Relaxed structures from a DFT study of Bi on Si's site at the Frank partial of vacancy type in Si (Fd-3m)

They can include metastable forms and reference structures, such as a clean host or a free molecule. Learned potentials proposed many of the starting structures, and made any amorphous part.

The defect in the dipole's cell (BiSi615, net moment 1 μB), relaxed in r2SCAN:
616
Lattice="21.269 -20.057 -2.2998 19.0102 20.057 1.6686 0 0 15.3992" pbc="T T T"
Si 31.868 -7.077 -0.566
Si 34.034 -6.044 -0.585
Si 34.04 -3.644 -0.606
Si 29.587 -3.133 -0.601
Si 36.28 -2.786 -0.618
Si 23 -13.383 -0.36
Si 23.029 -11.031 -0.365
Si 29.716 -10.607 -0.45
Si 25.257 -10.16 -0.394
Si 25.287 -7.8 -0.394
Si 20.733 -7.298 -0.357
Si 27.478 -6.796 -0.433
Si 20.724 -4.992 -0.353
Si 27.507 -4.415 -0.42
Si 22.924 -4.217 -0.363
Si 18.593 -1.135 -0.368
Si 18.444 -17.273 -0.335
Si 20.717 -16.521 -0.344
Si 20.745 -14.171 -0.339
Si 16.192 -13.313 -0.301
Si 16.201 -10.952 -0.293
Si 18.482 -10.338 -0.328
Si 18.495 -8.02 -0.336
Si 14.017 -6.88 -0.292
Si 14.034 -4.546 -0.328
Si 16.34 -4.169 -0.344
Si 22.742 -1.938 -0.298
Si 11.759 -9.711 -0.194
Si 11.728 -7.325 -0.163
Si 24.848 -1.119 -0.229
Si 7.358 -6.052 -0.082
Si 24.793 1.15 -0.147
Si 27.059 1.436 -0.051
Si 7.392 -3.635 -0.041
Si 9.662 -2.886 -0.046
Si 2.823 -0.381 0.045
Si 7.316 0.438 0.132
Si 9.55 -0.35 0.243
Si 30.806 0.538 0.866
Si 32.967 -0.398 1.174
Si 30.741 -3.946 1.302
Si 32.893 -2.853 1.314
Si 13.178 -1.368 1.277
Si 39.708 -0.378 1.309
Si 37.464 0.399 1.286
Si 30.635 2.972 1.341
Si 30.727 -6.362 1.358
Si 15.456 -1.139 1.434
Si 32.908 3.68 1.362
Si 32.928 6.093 1.408
Si 26.371 -13.263 1.537
Si 26.394 -10.89 1.525
Si 28.577 -9.896 1.481
Si 28.608 -7.513 1.475
Si 24.12 -7.14 1.538
Si 26.312 -3.86 1.53
Si 15.428 1.126 1.531
Si 28.553 7.36 1.491
Si 28.521 9.746 1.522
Si 21.865 -17.287 1.578
Si 24.123 -16.491 1.57
Si 17.322 -14.118 1.616
Si 24.142 -14.13 1.562
Si 19.599 -13.421 1.591
Si 19.624 -11.082 1.591
Si 21.877 -10.316 1.565
Si 15.11 -10.091 1.641
Si 21.894 -7.983 1.563
Si 15.106 -7.748 1.627
Si 17.396 -7.24 1.593
Si 17.416 -4.943 1.582
Si 24.12 -4.809 1.552
Si 19.634 -4.225 1.576
Si 12.965 -3.655 1.595
Si 19.605 -1.919 1.567
Si 21.748 -1.148 1.627
Si 17.535 1.95 1.604
Si 26.249 4.58 1.643
Si 26.263 6.912 1.611
Si 24.081 10.981 1.616
Si 24.094 13.342 1.626
Si 12.836 -10.64 1.714
Si 26.06 -1.565 1.7
Si 21.692 1.153 1.677
Si 17.357 4.229 1.679
Si 23.945 4.189 1.658
Si 12.775 4.42 1.739
Si 19.557 5.007 1.668
Si 19.547 7.313 1.676
Si 14.991 7.809 1.715
Si 21.785 8.04 1.655
Si 15.022 10.17 1.717
Si 21.8 10.359 1.65
Si 17.25 11.044 1.687
Si 17.28 13.397 1.685
Si 19.535 14.188 1.664
Si 19.565 16.538 1.671
Si 21.838 17.292 1.662
Si 8.413 -6.995 1.826
Si 10.657 -6.368 1.788
Si 10.661 -3.95 1.837
Si 23.833 1.919 1.776
Si 12.803 6.798 1.754
Si 10.569 10.581 1.762
Si 3.978 -3.552 1.912
Si 6.248 -2.802 1.901
Si 27.577 0.233 1.918
Si 3.998 2.799 1.945
Si 10.694 3.144 1.933
Si 6.233 3.657 1.935
Si 6.242 6.05 1.909
Si 8.421 7.048 1.876
Si 6.198 -0.39 2.03
Si 3.962 0.406 1.981
Si 10.566 0.679 2.223
Bi 29.813 -0.756 2.991
Si 12.604 -0.12 3.144
Si 34.076 0.423 3.147
Si 34.043 -3.638 3.239
Si 36.28 -2.782 3.23
Si 36.314 -0.387 3.195
Si 31.864 -7.06 3.298
Si 34.033 -6.039 3.264
Si 29.548 -3.533 3.275
Si 34.031 2.838 3.279
Si 36.305 3.574 3.266
Si 29.63 3.981 3.348
Si 29.715 -10.6 3.405
Si 27.435 -6.893 3.417
Si 27.429 -4.553 3.44
Si 16.451 -1.901 3.379
Si 29.626 6.401 3.392
Si 31.871 7.03 3.352
Si 18.442 -17.276 3.516
Si 20.714 -16.527 3.506
Si 20.739 -14.179 3.512
Si 22.992 -13.397 3.491
Si 23.015 -11.051 3.486
Si 18.486 -10.335 3.522
Si 25.239 -10.197 3.457
Si 18.499 -8.017 3.515
Si 25.254 -7.852 3.457
Si 20.737 -7.295 3.494
Si 20.729 -4.989 3.498
Si 14.034 -4.547 3.522
Si 16.339 -4.17 3.507
Si 22.929 -4.214 3.489
Si 18.592 -1.135 3.482
Si 18.538 1.164 3.533
Si 14.22 1.583 3.45
Si 25.175 7.776 3.543
Si 25.172 10.12 3.533
Si 27.445 10.675 3.464
Si 16.198 -13.307 3.552
Si 16.205 -10.948 3.558
Si 14.017 -6.88 3.558
Si 22.755 -1.934 3.556
Si 24.863 -1.11 3.627
Si 20.68 1.937 3.593
Si 27.321 3.692 3.57
Si 13.973 3.868 3.639
Si 20.65 4.243 3.589
Si 16.161 4.822 3.614
Si 22.868 4.963 3.583
Si 16.158 7.149 3.631
Si 22.887 7.261 3.576
Si 18.384 7.997 3.606
Si 18.402 10.329 3.607
Si 13.88 10.89 3.648
Si 20.656 11.1 3.58
Si 13.906 13.269 3.637
Si 20.682 13.438 3.583
Si 16.134 14.14 3.613
Si 22.959 14.142 3.559
Si 16.156 16.503 3.606
Si 18.414 17.302 3.598
Si 11.76 -9.711 3.657
Si 11.728 -7.325 3.688
Si 24.826 1.157 3.725
Si 11.667 7.491 3.692
Si 11.704 9.879 3.687
Si 7.358 -6.052 3.767
Si 7.392 -3.635 3.808
Si 9.662 -2.886 3.803
Si 9.561 6.321 3.802
Si 2.824 -0.381 3.895
Si 0.579 0.393 3.872
Si 27.101 1.404 3.862
Si 7.368 2.874 3.864
Si 9.549 3.891 3.851
Si 7.314 0.438 3.981
Si 9.548 -0.349 4.091
Si 13.177 -1.368 5.126
Si 33.039 -0.407 5.095
Si 37.46 0.397 5.133
Si 30.734 -6.368 5.247
Si 30.757 -3.959 5.222
Si 32.911 -2.856 5.165
Si 39.706 -0.378 5.155
Si 30.887 0.529 5.162
Si 32.919 3.694 5.229
Si 28.578 -9.894 5.341
Si 28.61 -7.51 5.336
Si 15.454 -1.138 5.283
Si 30.651 2.994 5.278
Si 32.936 6.102 5.262
Si 28.554 7.361 5.34
Si 21.866 -17.287 5.428
Si 24.123 -16.491 5.421
Si 24.143 -14.13 5.413
Si 19.601 -13.421 5.443
Si 26.371 -13.263 5.39
Si 19.624 -11.082 5.443
Si 26.395 -10.889 5.378
Si 21.876 -10.318 5.417
Si 21.892 -7.985 5.416
Si 17.396 -7.24 5.443
Si 24.118 -7.146 5.391
Si 17.417 -4.943 5.432
Si 24.114 -4.817 5.408
Si 19.635 -4.225 5.426
Si 26.302 -3.875 5.39
Si 12.964 -3.655 5.445
Si 19.606 -1.92 5.416
Si 15.427 1.127 5.38
Si 28.521 9.746 5.371
Si 17.325 -14.118 5.469
Si 15.111 -10.09 5.491
Si 15.107 -7.747 5.478
Si 26.08 -1.579 5.547
Si 21.748 -1.149 5.476
Si 21.691 1.152 5.527
Si 17.534 1.95 5.453
Si 17.356 4.229 5.528
Si 23.946 4.19 5.508
Si 26.25 4.576 5.494
Si 19.556 5.007 5.517
Si 26.265 6.909 5.463
Si 19.546 7.314 5.525
Si 21.785 8.041 5.504
Si 21.799 10.359 5.499
Si 17.249 11.045 5.536
Si 24.08 10.981 5.465
Si 24.094 13.343 5.475
Si 17.279 13.397 5.534
Si 19.535 14.188 5.513
Si 19.564 16.538 5.52
Si 21.838 17.292 5.512
Si 12.837 -10.638 5.565
Si 10.656 -6.368 5.638
Si 23.831 1.919 5.63
Si 12.774 4.42 5.589
Si 12.802 6.798 5.604
Si 14.99 7.809 5.564
Si 15.021 10.169 5.566
Si 10.567 10.593 5.62
Si 8.412 -6.995 5.676
Si 10.661 -3.95 5.686
Si 6.248 -2.801 5.75
Si 8.42 7.053 5.728
Si 3.977 -3.551 5.761
Si 27.692 0.136 5.839
Si 3.962 0.407 5.831
Si 3.998 2.8 5.795
Si 10.693 3.144 5.782
Si 6.233 3.659 5.786
Si 6.242 6.052 5.761
Si 6.198 -0.389 5.88
Si 10.565 0.679 6.072
Si 29.716 -0.644 6.827
Si 12.602 -0.12 6.993
Si 34.139 0.415 7.032
Si 34.037 -6.048 7.117
Si 34.046 -3.648 7.092
Si 29.596 -3.138 7.097
Si 36.285 -2.787 7.083
Si 36.358 -0.393 7.067
Si 34.048 2.83 7.134
Si 36.314 3.575 7.12
Si 31.872 -7.083 7.166
Si 16.451 -1.901 7.228
Si 29.62 4.017 7.219
Si 31.87 7.033 7.204
Si 23.001 -13.383 7.341
Si 23.029 -11.031 7.337
Si 29.716 -10.608 7.259
Si 25.258 -10.161 7.307
Si 25.288 -7.802 7.308
Si 20.733 -7.299 7.345
Si 27.479 -6.798 7.269
Si 20.723 -4.992 7.349
Si 27.512 -4.418 7.286
Si 22.923 -4.218 7.341
Si 18.592 -1.135 7.33
Si 14.217 1.583 7.299
Si 29.621 6.424 7.252
Si 27.444 10.675 7.313
Si 18.451 -17.274 7.369
Si 20.721 -16.521 7.358
Si 20.746 -14.171 7.363
Si 16.187 -13.319 7.401
Si 16.199 -10.957 7.408
Si 18.48 -10.34 7.373
Si 18.494 -8.022 7.365
Si 14.017 -6.879 7.408
Si 14.034 -4.546 7.371
Si 16.339 -4.169 7.356
Si 22.756 -1.936 7.403
Si 18.537 1.164 7.381
Si 20.678 1.937 7.442
Si 27.319 3.68 7.418
Si 20.649 4.243 7.438
Si 22.867 4.964 7.432
Si 22.886 7.262 7.425
Si 25.174 7.776 7.391
Si 25.172 10.12 7.382
Si 20.655 11.1 7.429
Si 20.682 13.439 7.433
Si 22.958 14.143 7.408
Si 18.414 17.302 7.447
Si 11.759 -9.71 7.507
Si 11.728 -7.324 7.538
Si 24.868 -1.119 7.467
Si 13.973 3.868 7.489
Si 16.16 4.822 7.463
Si 16.157 7.149 7.481
Si 11.667 7.49 7.542
Si 18.383 7.997 7.454
Si 11.704 9.879 7.54
Si 18.401 10.33 7.456
Si 13.88 10.89 7.496
Si 13.906 13.269 7.486
Si 16.134 14.14 7.462
Si 16.156 16.504 7.455
Si 7.358 -6.05 7.616
Si 24.835 1.148 7.566
Si 7.392 -3.634 7.657
Si 9.661 -2.885 7.653
Si 2.823 -0.381 7.743
Si 0.577 0.393 7.721
Si 27.114 1.385 7.712
Si 7.368 2.874 7.714
Si 9.549 3.891 7.701
Si 9.561 6.321 7.652
Si 7.315 0.438 7.831
Si 9.549 -0.349 7.941
Si 30.73 0.374 8.797
Si 32.97 -0.419 8.899
Si 30.737 -3.887 9.029
Si 32.914 -2.859 9.014
Si 13.176 -1.367 8.976
Si 39.724 -0.38 9.015
Si 37.485 0.399 8.997
Si 30.721 -6.322 9.075
Si 15.454 -1.138 9.131
Si 30.622 2.917 9.08
Si 32.893 3.661 9.071
Si 32.923 6.08 9.111
Si 26.373 -13.257 9.239
Si 26.399 -10.881 9.227
Si 28.578 -9.882 9.187
Si 28.616 -7.492 9.181
Si 24.123 -7.138 9.24
Si 26.311 -3.858 9.232
Si 15.425 1.127 9.228
Si 28.549 7.37 9.196
Si 28.519 9.753 9.224
Si 21.87 -17.286 9.279
Si 24.126 -16.488 9.271
Si 17.321 -14.122 9.317
Si 24.146 -14.126 9.263
Si 19.599 -13.421 9.291
Si 19.624 -11.082 9.292
Si 21.878 -10.315 9.266
Si 15.108 -10.093 9.341
Si 21.896 -7.982 9.264
Si 15.104 -7.749 9.327
Si 17.394 -7.242 9.293
Si 17.414 -4.944 9.282
Si 24.121 -4.81 9.254
Si 19.632 -4.226 9.276
Si 12.964 -3.654 9.294
Si 19.605 -1.92 9.263
Si 21.748 -1.149 9.322
Si 17.53 1.951 9.3
Si 26.247 4.573 9.338
Si 26.263 6.908 9.309
Si 21.799 10.36 9.348
Si 24.079 10.984 9.313
Si 24.094 13.344 9.324
Si 12.834 -10.643 9.413
Si 26.069 -1.569 9.402
Si 21.692 1.151 9.372
Si 17.355 4.23 9.377
Si 23.943 4.187 9.356
Si 12.774 4.42 9.439
Si 19.555 5.008 9.366
Si 19.545 7.314 9.374
Si 14.991 7.81 9.414
Si 21.783 8.042 9.352
Si 15.022 10.17 9.415
Si 17.25 11.045 9.386
Si 17.28 13.397 9.383
Si 19.535 14.188 9.363
Si 19.565 16.538 9.37
Si 21.838 17.292 9.362
Si 8.411 -6.991 9.525
Si 10.656 -6.367 9.487
Si 10.66 -3.949 9.536
Si 23.834 1.916 9.468
Si 12.802 6.798 9.455
Si 10.57 10.577 9.48
Si 3.978 -3.551 9.611
Si 6.248 -2.802 9.6
Si 3.998 2.799 9.646
Si 10.694 3.144 9.633
Si 6.233 3.657 9.637
Si 6.242 6.05 9.612
Si 8.42 7.048 9.581
Si 6.199 -0.389 9.73
Si 27.685 0.138 9.698
Si 3.963 0.406 9.681
Si 10.566 0.679 9.923
Si 29.71 -0.667 10.65
Si 12.604 -0.12 10.844
Si 34.089 0.407 10.849
Si 34.049 -3.647 10.941
Si 29.587 -3.139 10.944
Si 36.285 -2.786 10.931
Si 36.327 -0.392 10.897
Si 31.861 -7.051 10.999
Si 34.037 -6.044 10.965
Si 34.036 2.823 10.978
Si 36.306 3.571 10.966
Si 29.621 3.983 11.041
Si 29.716 -10.597 11.105
Si 27.479 -6.795 11.117
Si 27.509 -4.417 11.132
Si 16.45 -1.901 11.077
Si 14.22 1.582 11.15
Si 29.622 6.403 11.089
Si 31.867 7.026 11.051
Si 18.447 -17.275 11.214
Si 20.719 -16.522 11.205
Si 20.745 -14.171 11.211
Si 23.001 -13.383 11.19
Si 16.186 -13.319 11.25
Si 23.029 -11.031 11.185
Si 18.481 -10.34 11.222
Si 25.257 -10.16 11.156
Si 18.495 -8.022 11.214
Si 25.289 -7.8 11.156
Si 20.734 -7.297 11.193
Si 20.726 -4.991 11.197
Si 14.033 -4.546 11.221
Si 16.338 -4.17 11.206
Si 22.926 -4.215 11.187
Si 18.591 -1.135 11.178
Si 18.533 1.164 11.227
Si 25.171 7.78 11.236
Si 25.17 10.123 11.229
Si 27.441 10.682 11.162
Si 16.199 -10.957 11.257
Si 14.016 -6.88 11.257
Si 22.749 -1.935 11.252
Si 24.856 -1.113 11.32
Si 20.673 1.937 11.284
Si 27.316 3.685 11.264
Si 13.974 3.866 11.338
Si 20.647 4.243 11.287
Si 16.161 4.822 11.313
Si 22.864 4.964 11.279
Si 16.158 7.149 11.331
Si 22.884 7.262 11.273
Si 18.384 7.997 11.305
Si 18.402 10.329 11.306
Si 13.883 10.887 11.348
Si 20.656 11.1 11.279
Si 13.91 13.265 11.338
Si 20.682 13.439 11.283
Si 16.138 14.137 11.314
Si 22.959 14.142 11.258
Si 16.159 16.5 11.307
Si 18.417 17.301 11.299
Si 11.758 -9.711 11.355
Si 11.727 -7.324 11.387
Si 24.824 1.154 11.414
Si 11.67 7.485 11.396
Si 11.709 9.872 11.396
Si 7.357 -6.051 11.468
Si 7.392 -3.634 11.508
Si 9.661 -2.886 11.503
Si 9.563 6.318 11.504
Si 2.832 -0.382 11.597
Si 0.591 0.394 11.575
Si 27.1 1.394 11.555
Si 7.368 2.873 11.565
Si 9.55 3.889 11.553
Si 7.314 0.438 11.681
Si 9.549 -0.349 11.791
Si 30.738 0.37 12.611
Si 32.975 -0.419 12.749
Si 13.178 -1.368 12.826
Si 37.472 0.398 12.829
Si 30.72 -6.318 12.925
Si 30.734 -3.881 12.878
Si 32.914 -2.858 12.862
Si 39.715 -0.379 12.854
Si 30.621 2.913 12.921
Si 32.89 3.66 12.918
Si 28.578 -9.881 13.035
Si 28.615 -7.49 13.029
Si 15.456 -1.138 12.982
Si 32.921 6.079 12.959
Si 28.548 7.369 13.032
Si 21.866 -17.286 13.128
Si 24.124 -16.489 13.12
Si 24.145 -14.126 13.112
Si 19.6 -13.42 13.14
Si 26.372 -13.257 13.088
Si 19.625 -11.081 13.141
Si 26.398 -10.88 13.075
Si 21.878 -10.314 13.115
Si 21.896 -7.982 13.113
Si 17.394 -7.241 13.142
Si 24.123 -7.136 13.088
Si 17.415 -4.944 13.131
Si 24.121 -4.809 13.103
Si 19.632 -4.226 13.124
Si 26.31 -3.857 13.078
Si 12.964 -3.655 13.145
Si 19.601 -1.92 13.113
Si 15.428 1.127 13.079
Si 28.518 9.752 13.067
Si 17.323 -14.12 13.165
Si 15.109 -10.092 13.189
Si 15.105 -7.748 13.176
Si 21.741 -1.148 13.172
Si 21.677 1.152 13.218
Si 17.535 1.95 13.152
Si 17.356 4.229 13.228
Si 23.94 4.191 13.204
Si 26.241 4.587 13.179
Si 19.556 5.007 13.217
Si 26.26 6.918 13.154
Si 19.546 7.314 13.225
Si 21.784 8.04 13.203
Si 21.799 10.359 13.199
Si 17.252 11.043 13.237
Si 24.08 10.982 13.164
Si 24.094 13.343 13.174
Si 17.282 13.395 13.235
Si 19.537 14.187 13.214
Si 19.565 16.537 13.221
Si 21.839 17.291 13.213
Si 12.835 -10.64 13.262
Si 10.656 -6.368 13.337
Si 26.06 -1.569 13.251
Si 23.813 1.92 13.31
Si 12.776 4.415 13.289
Si 12.807 6.79 13.305
Si 14.992 7.808 13.265
Si 15.024 10.168 13.267
Si 10.567 10.599 13.321
Si 8.412 -6.996 13.375
Si 10.661 -3.95 13.386
Si 8.421 7.054 13.429
Si 3.978 -3.552 13.462
Si 6.248 -2.802 13.451
Si 27.668 0.147 13.527
Si 3.966 0.407 13.534
Si 4 2.801 13.496
Si 10.695 3.141 13.483
Si 6.234 3.66 13.486
Si 6.244 6.054 13.461
Si 6.2 -0.39 13.582
Si 10.567 0.677 13.773
Si 29.699 -0.647 14.458
Si 36.341 -0.392 14.742
Si 12.605 -0.121 14.694
Si 34.113 0.411 14.689
Si 34.04 2.825 14.821
Si 36.309 3.573 14.813
Si 16.451 -1.9 14.928
Si 29.615 4.011 14.868
Si 29.617 6.421 14.931
Si 31.867 7.03 14.898
Si 14.221 1.581 15.001
Si 27.444 10.674 15.013
Si 18.538 1.165 15.082
Si 20.679 1.937 15.142
Si 27.311 3.717 15.104
Si 20.649 4.243 15.138
Si 22.867 4.964 15.132
Si 22.886 7.262 15.125
Si 25.174 7.777 15.09
Si 25.171 10.121 15.081
Si 20.656 11.099 15.13
Si 20.683 13.438 15.134
Si 22.959 14.141 15.109
Si 18.415 17.301 15.148
Si 13.975 3.866 15.19
Si 16.162 4.821 15.164
Si 16.159 7.148 15.182
Si 11.67 7.486 15.239
Si 18.385 7.996 15.155
Si 11.708 9.873 15.233
Si 18.403 10.329 15.157
Si 13.882 10.888 15.197
Si 13.908 13.267 15.187
Si 16.136 14.138 15.162
Si 16.156 16.502 15.157
Si 9.563 6.318 15.35
Si 0.577 0.394 15.422
Si 7.369 2.873 15.413
Si 9.55 3.889 15.4
